α-cristobalite SiO2(101) with 4.9 single silanols per nm², band of the Si-O stretch of OH bonded to Si (the lower in wavenumber of 2 such; one mode per cell) at the reacting site after the step Zn-O-H* + HfCl4 → Zn-O-HfCl3* + HCl (earlier: ZnMe2 binds at O-H and loses Me as CH4, then H2O replaces the grafted group's Me with OH, releasing CH4), 1.6 nm² cell; PBEsol (remark: not checked against measurements; the product may have lower forms; rough, from few k-points); infrared intensity (per cell, summed over both in-plane directions): 380 km/mol